DFT results

compound; space group; system; method; calculated band gap [eV]
Ca2RhGeSn; C2/m, monoclinic; (010) facet, 4.4 Å film; r2SCAN; 0.0